Relaxed structures from a DFT study of interstitial Ni at the P core of the 30° Shockley partial in InP (F-43m)

They can include metastable forms and reference structures, such as a clean host or a free molecule. Learned potentials proposed many of the starting structures, and made any amorphous part.

The defect in the dipole's cell (In288NiP288), relaxed in r2SCAN:
577
Lattice="22.3452 -20.4671 0.9988 21.172 20.4671 -0.9253 0 0 16.707" pbc="T T T"
P 13.004 9.793 -0.41
In 27.546 7.217 -0.257
P 27.51 9.773 -0.257
In 15.433 10.632 -0.277
In 29.905 10.641 -0.341
P 17.873 6.356 -0.23
P 25.139 6.372 -0.197
In 20.295 7.21 -0.194
P 20.277 9.769 -0.208
In 22.691 10.621 -0.203
P 15.467 13.193 -0.25
P 22.697 13.179 -0.163
In 17.891 14.042 -0.172
In 25.102 14.032 -0.198
In 17.922 3.793 -0.14
In 25.214 3.816 -0.136
P 17.966 16.6 -0.077
P 25.131 16.588 -0.114
In 20.389 17.469 -0.056
In 22.941 0.411 0.025
P 13.552 -0.486 0.133
In 15.933 0.378 0.057
P 18.296 -3.836 0.211
In 20.704 -2.987 0.174
In 27.998 -2.979 0.234
In 13.549 -3.056 0.319
P 32.976 -3.738 0.367
In 11.173 -6.569 0.487
In 32.949 -6.317 0.481
P 11.219 -4.051 0.5
P 8.734 -7.284 0.622
Ni 13.609 1.751 0.576
In 6.347 -3.007 0.74
In 35.417 -2.926 0.849
P 6.4 -0.444 0.873
In 4.065 0.468 0.992
P 42.965 -0.44 1.1
In 40.57 0.424 1.167
P 4.405 3.004 1.24
P 35.621 -0.394 1.28
In 6.855 3.835 1.293
P 6.921 6.391 1.411
In 35.925 3.886 1.518
P 9.976 -0.639 1.642
P 11.915 2.893 1.596
P 35.968 6.438 1.558
In 9.36 7.21 1.606
P 33.52 3.128 1.689
In 31.144 7.286 1.702
P 31.128 9.833 1.731
In 11.793 10.677 1.66
P 14.241 6.403 1.755
P 28.76 6.386 1.826
In 16.673 7.231 1.848
P 16.654 9.788 1.822
In 26.308 10.623 1.838
In 28.824 3.825 1.887
In 14.34 3.876 1.93
P 21.517 6.373 1.901
In 23.931 7.22 1.891
P 23.9 9.776 1.882
In 19.075 10.632 1.879
P 19.093 13.19 1.919
P 26.303 13.18 1.876
In 21.507 14.044 1.935
P 31.264 -0.452 1.978
P 19.172 2.964 1.963
P 26.425 2.969 1.956
In 21.588 3.819 1.965
P 21.568 16.602 2.029
In 23.978 17.468 2.001
P 24.176 -0.442 2.111
In 26.577 0.415 2.071
In 21.936 -16.62 2.248
P 16.976 -0.447 2.222
In 12.238 0.332 2.236
In 19.369 0.418 2.151
P 19.53 -17.483 2.298
P 22.005 -14.062 2.334
In 24.42 -13.211 2.336
In 21.996 -6.394 2.34
P 21.93 -3.839 2.266
In 17.116 -2.999 2.316
In 24.344 -2.993 2.271
In 33.509 0.661 2.331
In 17.199 -13.194 2.397
P 24.445 -10.652 2.369
P 17.201 -10.639 2.428
In 19.609 -9.796 2.376
In 26.865 -9.806 2.412
P 19.584 -7.24 2.361
P 26.856 -7.247 2.383
P 14.716 -3.85 2.431
P 29.233 -3.837 2.355
In 31.653 -2.949 2.392
In 14.753 -6.41 2.454
In 29.278 -6.394 2.457
In 9.958 -3.107 2.485
P 31.726 -10.682 2.555
In 12.373 -9.82 2.568
P 12.355 -7.269 2.611
P 34.163 -7.215 2.597
In 7.53 -6.439 2.719
In 36.598 -6.397 2.826
P 7.556 -3.887 2.78
In 7.824 0.435 2.805
P 36.66 -3.839 2.919
In 39.106 -3.008 3.017
P 2.978 -0.439 3.1
P 39.372 -0.459 3.237
In 0.589 0.435 3.16
In 36.981 0.374 3.349
P 8.155 2.933 3.351
P 37.097 2.959 3.571
In 10.645 3.68 3.68
P 10.593 6.282 3.7
In 34.772 7.268 3.664
In 32.378 3.986 3.805
P 32.342 6.515 3.795
In 12.993 7.219 3.831
P 13.005 9.791 3.768
In 29.923 10.655 3.832
In 27.553 7.235 3.916
P 27.522 9.791 3.918
In 15.431 10.638 3.901
P 15.456 13.201 3.927
P 15.555 2.979 4.017
P 30.034 2.968 3.963
In 17.976 3.823 4.05
In 25.215 3.822 4.035
P 17.89 6.378 3.951
P 25.148 6.378 3.977
In 20.309 7.224 3.987
P 20.287 9.782 3.969
In 22.701 10.633 3.974
P 22.715 13.193 4.013
In 17.881 14.042 4.009
In 25.124 14.051 3.979
In 30.123 0.388 4.106
P 22.811 2.969 4.062
P 17.945 16.599 4.112
P 25.192 16.613 4.061
In 20.365 17.464 4.126
P 27.732 -0.451 4.197
P 20.595 -0.443 4.224
In 15.665 0.431 4.245
In 22.985 0.419 4.194
P 23.131 -17.475 4.334
In 25.55 -16.612 4.336
In 18.316 -16.629 4.395
P 25.628 -14.055 4.428
In 20.795 -13.21 4.427
P 23.208 -7.244 4.436
P 18.327 -3.85 4.397
P 25.564 -3.846 4.378
In 20.727 -2.995 4.354
In 27.984 -2.993 4.418
P 13.243 -0.463 4.432
P 18.387 -14.065 4.473
In 28.052 -13.207 4.49
P 20.811 -10.65 4.463
P 28.091 -10.645 4.511
In 16.001 -9.803 4.529
In 23.226 -9.801 4.454
P 15.976 -7.251 4.526
In 18.381 -6.403 4.457
In 25.627 -6.402 4.46
P 32.991 -3.727 4.541
In 13.481 -3.011 4.506
P 13.6 -10.656 4.623
In 30.518 -9.793 4.622
P 30.533 -7.22 4.564
In 11.112 -6.364 4.675
In 32.953 -6.31 4.656
P 11.057 -3.771 4.695
P 8.731 -7.258 4.798
In 6.434 -2.998 4.91
In 35.458 -2.968 5.019
P 6.741 -0.439 4.998
In 4.296 0.429 5.134
In 33.596 0.654 5.131
P 42.884 -0.444 5.289
In 40.494 0.428 5.37
P 4.454 2.984 5.401
In 6.896 3.818 5.438
P 35.842 -0.471 5.483
P 6.935 6.38 5.57
In 35.951 3.895 5.676
P 35.976 6.444 5.741
In 9.371 7.196 5.757
In 11.792 10.679 5.834
P 11.857 2.875 5.902
P 33.564 3.105 5.862
P 14.229 6.364 5.94
In 31.137 7.296 5.901
P 31.126 9.84 5.913
In 28.813 3.831 6.029
P 28.754 6.391 5.999
In 16.657 7.219 6.026
P 16.649 9.779 5.996
In 26.31 10.62 6.016
P 19.204 2.973 6.144
P 26.416 2.971 6.13
In 14.28 3.801 6.06
In 21.613 3.821 6.15
P 21.528 6.376 6.079
In 23.939 7.221 6.066
P 23.902 9.777 6.059
In 19.071 10.627 6.055
P 19.095 13.186 6.091
P 26.299 13.175 6.059
In 21.509 14.044 6.106
P 31.471 -0.38 6.18
P 21.575 16.602 6.193
In 23.984 17.478 6.158
P 16.973 -0.437 6.291
P 24.153 -0.446 6.307
In 19.368 0.422 6.279
In 26.542 0.417 6.273
In 21.92 -16.616 6.426
P 19.512 -17.481 6.474
P 21.999 -14.058 6.51
In 24.413 -13.199 6.513
P 24.445 -10.642 6.544
P 19.583 -7.241 6.55
In 21.995 -6.397 6.523
P 21.929 -3.842 6.457
P 29.26 -3.813 6.528
In 17.106 -2.989 6.466
In 24.341 -2.996 6.454
In 17.205 -13.19 6.575
P 17.202 -10.636 6.615
In 19.611 -9.796 6.559
In 26.867 -9.795 6.589
P 26.866 -7.235 6.558
In 14.761 -6.421 6.617
In 29.29 -6.375 6.631
P 14.718 -3.868 6.561
In 31.683 -2.904 6.567
In 12.107 0.405 6.601
P 31.731 -10.692 6.722
In 12.373 -9.827 6.705
P 12.359 -7.277 6.703
P 34.16 -7.215 6.773
In 7.527 -6.45 6.908
In 9.929 -3.101 6.925
In 36.595 -6.4 7.016
P 7.53 -3.903 7.001
P 36.647 -3.844 7.126
In 39.086 -2.993 7.207
P 3.007 -0.427 7.187
In 7.683 0.449 7.23
In 0.611 0.436 7.276
P 39.313 -0.441 7.461
In 36.92 0.453 7.604
P 8.09 2.969 7.563
P 9.932 -0.627 7.754
P 37.098 3.008 7.76
In 34.76 7.281 7.841
In 10.56 3.748 7.907
P 10.574 6.326 7.887
P 13.004 9.796 7.943
In 32.364 3.903 7.953
P 32.351 6.458 7.961
In 12.994 7.224 8.003
In 29.907 10.642 8.014
P 29.997 3.002 8.128
P 17.895 6.389 8.126
In 27.549 7.218 8.098
P 20.284 9.783 8.146
P 27.513 9.775 8.097
In 15.434 10.634 8.077
P 15.467 13.194 8.103
In 30.18 0.455 8.211
P 15.562 2.975 8.158
In 17.973 3.838 8.207
In 25.222 3.818 8.22
P 25.142 6.373 8.158
In 20.314 7.228 8.161
In 22.698 10.629 8.151
P 22.7 13.185 8.191
In 17.891 14.043 8.182
In 25.105 14.036 8.156
P 25.131 16.591 8.24
P 27.787 -0.433 8.344
P 22.816 2.967 8.251
P 17.966 16.601 8.276
In 20.389 17.47 8.298
P 20.539 -0.435 8.402
In 15.864 0.441 8.399
In 22.944 0.413 8.381
P 23.14 -17.475 8.496
In 25.562 -16.613 8.487
In 20.705 -2.987 8.531
P 13.528 -0.48 8.521
In 18.328 -16.62 8.581
P 25.632 -14.056 8.591
In 20.799 -13.207 8.608
P 20.819 -10.649 8.641
In 23.232 -9.799 8.633
P 23.217 -7.242 8.613
In 18.364 -6.391 8.634
In 25.635 -6.394 8.635
P 18.297 -3.834 8.57
P 25.58 -3.838 8.554
In 27.999 -2.978 8.587
P 18.392 -14.059 8.653
In 28.06 -13.219 8.653
P 28.091 -10.654 8.682
In 15.985 -9.797 8.71
P 15.957 -7.24 8.712
P 30.53 -7.227 8.738
P 32.976 -3.737 8.72
In 13.551 -3.036 8.666
P 13.573 -10.629 8.802
In 30.518 -9.801 8.789
In 11.177 -6.568 8.843
In 32.948 -6.316 8.833
P 11.227 -4.051 8.857
P 8.737 -7.282 8.976
In 6.347 -3.005 9.094
In 35.418 -2.926 9.202
P 6.394 -0.441 9.225
In 4.06 0.47 9.345
P 42.965 -0.44 9.453
In 40.57 0.424 9.52
P 35.621 -0.394 9.634
P 4.403 3.006 9.589
In 6.852 3.839 9.639
P 6.918 6.395 9.76
In 35.925 3.886 9.872
P 35.968 6.437 9.912
In 9.354 7.217 9.947
P 9.977 -0.635 9.996
P 11.885 2.926 10.042
P 33.52 3.128 10.042
In 11.792 10.682 10.01
P 14.24 6.389 10.109
In 31.145 7.287 10.057
P 31.129 9.834 10.086
In 14.294 3.832 10.197
In 28.826 3.826 10.243
P 28.761 6.387 10.181
In 16.666 7.23 10.203
In 23.935 7.223 10.246
P 16.653 9.788 10.176
P 23.903 9.779 10.236
In 19.074 10.633 10.233
In 26.311 10.626 10.193
P 26.305 13.183 10.23
P 31.265 -0.452 10.332
P 19.184 2.976 10.316
P 26.427 2.97 10.314
In 21.597 3.822 10.326
P 21.523 6.377 10.257
P 19.093 13.191 10.273
In 21.507 14.045 10.289
In 26.579 0.416 10.425
P 21.568 16.603 10.383
In 23.979 17.469 10.355
P 16.95 -0.426 10.55
P 24.179 -0.442 10.465
In 12.243 0.422 10.513
In 19.35 0.427 10.494
P 19.53 -17.483 10.649
In 21.935 -16.62 10.598
P 21.932 -3.84 10.62
In 24.345 -2.993 10.625
P 22.006 -14.062 10.686
In 24.42 -13.211 10.687
P 24.445 -10.652 10.722
In 19.61 -9.796 10.73
P 19.586 -7.24 10.715
P 26.857 -7.247 10.735
In 21.997 -6.395 10.694
P 29.234 -3.837 10.708
In 17.103 -2.98 10.662
In 31.654 -2.949 10.746
In 33.51 0.661 10.686
In 17.199 -13.195 10.752
P 17.202 -10.64 10.784
In 26.865 -9.805 10.762
In 14.751 -6.401 10.811
In 29.279 -6.393 10.807
P 14.708 -3.842 10.782
In 9.963 -3.1 10.839
P 31.725 -10.677 10.901
In 12.374 -9.818 10.923
P 34.163 -7.212 10.949
P 12.356 -7.267 10.968
In 7.533 -6.435 11.072
P 7.56 -3.883 11.133
In 36.599 -6.396 11.18
In 7.822 0.433 11.156
P 36.66 -3.838 11.272
In 39.107 -3.008 11.371
P 2.978 -0.438 11.454
In 0.588 0.435 11.514
P 39.373 -0.459 11.59
In 36.982 0.374 11.703
P 8.118 2.937 11.71
P 37.099 2.959 11.924
In 34.773 7.268 12.018
In 10.57 3.743 12.055
P 10.574 6.326 12.056
P 32.343 6.515 12.149
P 13.003 9.797 12.118
In 32.379 3.986 12.159
In 12.991 7.226 12.172
In 29.924 10.659 12.186
P 15.517 2.979 12.321
P 30.035 2.968 12.318
P 17.884 6.375 12.304
P 25.148 6.379 12.332
In 20.304 7.222 12.339
In 27.554 7.236 12.27
P 20.285 9.78 12.322
P 27.523 9.793 12.272
In 15.43 10.639 12.254
In 22.7 10.632 12.328
P 15.456 13.202 12.281
In 25.125 14.051 12.332
P 22.81 2.97 12.424
In 17.946 3.819 12.384
In 25.214 3.822 12.393
P 22.716 13.192 12.367
In 17.881 14.042 12.364
P 25.193 16.614 12.415
In 22.981 0.418 12.544
In 30.124 0.388 12.46
P 17.945 16.599 12.466
In 20.366 17.464 12.48
P 27.734 -0.452 12.551
P 20.59 -0.442 12.563
In 15.651 0.436 12.59
P 23.127 -17.474 12.685
In 18.317 -16.63 12.748
In 25.545 -16.61 12.684
P 18.322 -3.844 12.739
P 25.566 -3.847 12.732
In 20.724 -2.993 12.703
P 13.215 -0.413 12.743
P 18.389 -14.066 12.827
P 25.626 -14.054 12.78
In 20.796 -13.211 12.781
In 28.05 -13.204 12.841
P 20.813 -10.651 12.816
In 23.228 -9.802 12.808
P 23.209 -7.245 12.79
In 18.38 -6.398 12.806
In 25.629 -6.402 12.814
In 13.473 -2.966 12.845
In 27.986 -2.994 12.772
P 28.09 -10.643 12.862
In 16.001 -9.8 12.883
P 15.976 -7.247 12.879
P 30.533 -7.216 12.915
P 32.991 -3.726 12.895
P 13.601 -10.655 12.977
In 30.516 -9.787 12.97
In 11.114 -6.355 13.03
In 32.953 -6.308 13.009
P 11.059 -3.761 13.049
P 8.733 -7.253 13.152
In 6.436 -2.996 13.263
In 35.459 -2.968 13.373
P 6.743 -0.437 13.353
In 4.296 0.428 13.489
In 33.596 0.654 13.485
P 42.885 -0.444 13.644
In 40.495 0.428 13.725
P 35.843 -0.47 13.837
P 4.434 2.984 13.755
In 6.868 3.822 13.795
P 6.926 6.385 13.923
In 35.953 3.895 14.03
P 35.977 6.444 14.094
In 9.354 7.223 14.114
P 11.802 2.927 14.228
P 33.565 3.105 14.215
In 11.793 10.68 14.188
P 14.22 6.375 14.283
In 31.137 7.297 14.254
P 16.648 9.776 14.349
P 31.126 9.841 14.266
In 14.238 3.812 14.365
In 28.813 3.831 14.383
P 21.521 6.373 14.432
P 28.755 6.391 14.353
In 16.651 7.215 14.378
In 23.933 7.219 14.42
P 23.9 9.775 14.412
In 19.069 10.625 14.408
In 26.309 10.622 14.369
P 19.095 13.183 14.445
P 26.301 13.177 14.412
P 31.472 -0.38 14.534
P 19.171 2.97 14.49
P 26.416 2.969 14.485
In 21.588 3.819 14.502
In 21.509 14.043 14.46
P 21.575 16.601 14.547
In 23.985 17.477 14.511
P 16.978 -0.442 14.62
In 19.371 0.423 14.621
In 26.54 0.415 14.626
P 24.15 -0.447 14.657
P 19.512 -17.481 14.828
In 21.921 -16.616 14.78
P 21.927 -3.841 14.806
In 17.102 -2.994 14.813
In 24.34 -2.996 14.806
P 22 -14.058 14.864
In 17.207 -13.19 14.928
In 24.414 -13.2 14.867
P 24.447 -10.642 14.899
In 19.612 -9.795 14.911
In 26.869 -9.796 14.944
P 19.583 -7.239 14.899
P 26.867 -7.236 14.913
In 21.995 -6.396 14.875
P 14.707 -3.851 14.9
P 29.261 -3.814 14.882
In 31.683 -2.904 14.922
In 12.12 0.473 14.944
P 17.203 -10.636 14.967
In 14.756 -6.409 14.963
In 29.291 -6.376 14.986
P 31.725 -10.672 15.076
In 12.373 -9.825 15.057
P 12.359 -7.275 15.055
P 34.161 -7.213 15.127
In 7.529 -6.444 15.261
In 9.934 -3.077 15.275
In 36.596 -6.4 15.37
P 7.537 -3.895 15.354
P 36.648 -3.843 15.48
P 3.009 -0.428 15.542
In 39.087 -2.993 15.56
In 0.612 0.435 15.631
In 7.69 0.448 15.586
P 39.313 -0.441 15.815
P 8.065 2.972 15.91
In 36.921 0.453 15.958
P 9.956 -0.603 16.106
P 37.099 3.008 16.114
P 10.559 6.347 16.235
In 34.76 7.28 16.194
In 10.523 3.773 16.256
In 32.364 3.903 16.306
P 32.351 6.458 16.314
In 12.983 7.22 16.347
P 15.468 2.939 16.486
P 29.998 3.002 16.482
In 30.179 0.454 16.564
P 22.806 2.964 16.597
P 27.786 -0.434 16.697
In 25.558 -16.614 16.847
P 20.536 -0.435 16.751
P 23.137 -17.475 16.853
In 18.33 -16.619 16.935
P 25.631 -14.057 16.948
P 25.578 -3.838 16.907
P 18.393 -14.059 17.006
In 20.799 -13.207 16.962
In 28.059 -13.22 17.012
P 28.091 -10.655 17.039
P 20.819 -10.648 16.994
In 23.232 -9.799 16.987
P 23.217 -7.242 16.966
In 18.364 -6.393 16.985
In 25.635 -6.395 16.989
In 15.984 -9.795 17.059
P 15.954 -7.237 17.057
P 30.529 -7.225 17.095
P 13.573 -10.629 17.155
In 30.516 -9.798 17.151
